Calculated properties

According to LAK + Boltzmann transport with a constant mean free path, AgSbTe2 (space group No. 123) (relaxed using the r2SCAN functional) (remark: the same calculation in r2SCAN missed its lab check; without dispersion, so weakly bound layers or chains may lie too far apart; the lattice has imaginary phonons at 295 K in one or more functionals; the mean Hall coefficient's sign depends on the scattering that is assumed; may not be converged) has an initial slope dρ_H/dB of the ordinary Hall resistivity for B ∥ a at 295 K (negative if electron-like) of -0.559 ×10⁻¹⁰ m³/C, an ordinary weak-field Hall coefficient at 295 K with the field along the c axis (negative for electron-like carriers) of -0.868 ×10⁻¹⁰ m³/C and an ordinary ⟨RH⟩ (295 K, B → 0, orientation average) of -0.662 ×10⁻¹⁰ m³/C.

According to LAK ΔSCF on r²SCAN geometries, an O atom (neighbours Zn at 1.94 Å (which has 4 O), In at 2.07 Å (5 O), In at 2.19 Å (6 O), Ga at 2.32 Å (5 O)) in amorphous oxide with a metal composition of In:Ga:Zn = 2:1:1 (no defects, quench #1) (remark: not checked against measurements; a learned potential made the glass) has a XPS chemical shift ΔEb of the O 1s level relative to its mean in the defect-free film of -0.35 eV.

According to r²SCAN+rVV10, HCl adsorbed on OH-terminated amorphous Ta2O5 (4.7 OH nm⁻²) (molecular adsorbate, areal density 0.79 nm⁻²) (remark: not checked against measurements; one small patch, and a learned potential made the glass; the surface is metastable, as it has a lower form; at best metastable, as a reacted form is lower in r2SCAN+rVV10) has an adsorption energy E_ads (negative = exothermic) of -0.48 eV.

At the PBEsol ΔSCF on r²SCAN+rVV10 geometries level, a C atom (in C2H5; bonded to 2 H and C, and to Si of the surface) of reacted C2H4 (turned into C2H5 (with H from the slab, on Si)) on Si0.5Ge0.5(100)-(2×1) with the dangling bond of every dimer atom saturated by one H (at a coverage of 0.82/nm²) (remark: one random arrangement of the alloy; other products may be lower) shows a binding energy Eb of the carbon 1s level with respect to the vacuum level of the surface without adsorbates (calibrated to one measured line) of 288.83 eV.

At the r²SCAN ΔSCF on HSE06 geometries level, a Si atom (bonded to 1 H at 1.48 Å, 1 O at 1.66 Å and 2 Si at 2.33 Å; 0.7 Å into the Si from the interface) in a stack of Si(001) with an overlayer of Al2O3 (remark: atoms' shifts narrowly missed their lab check; one small model of the interface; the frozen core made Si's shifts 12% too large in test molecules) shows a Si 2p chemical shift from the average binding energy in the bulk-like region of the elemental Si of 0.89 eV.

At the DFT-LDA level, perovskite-phase CaTiO3 ((001) film at -3% biaxial strain, space group Pm, pseudocubic axes a ≤ b, single domain at 0 K and fixed strain) (remark: the same calculation in r2SCAN+rVV10 missed its lab check; the cell is polar, so this may be a frozen ferroelectric's response; r2SCAN+rVV10 overestimates undoped CaTiO3's permittivity) shows an average static dielectric constant of 51.9, an out-of-plane static κ of 54.1, an εa(0) of 49.1, an εb(0) of 52.4 and a c-axis static dielectric constant of 54.1.

According to optB88-vdW//rev-vdW-DF2, the reaction CH2CHC(O)CHCHCHCH* → CH2CHC(O)CHCHCHC* + H* on Ni(111) (remark: the same calculation in rev-vdW-DF2 missed its lab check; close to its periodic image, so may depend on the cell's size) has an activation energy (Ea) relative to the adsorbed reactant state of 0.63 eV.

According to ωB97X-D3(BJ), gaseous PdO2⁺ (doublet, cation of: palladium dioxide) has a harmonic vibrational frequency of mode 1 of 4 (ascending order) of 132 cm-1, a harmonic vibrational frequency of mode 2 of 4 (ascending order) of 135 cm-1, a harmonic vibrational frequency of mode 3 of 4 (ascending order) of 362 cm-1 and a harmonic vibrational frequency of mode 4 of 4 (ascending order) of 560 cm-1.